Computed values

willemite-II Si3N4 (I-43d), neutral vacancy on the N sublattice, 28-atom cell, N-rich growth conditions | WC (remark: doubtful: it includes the strain energy of another functional's geometry) | formation enthalpy: 5.4 eV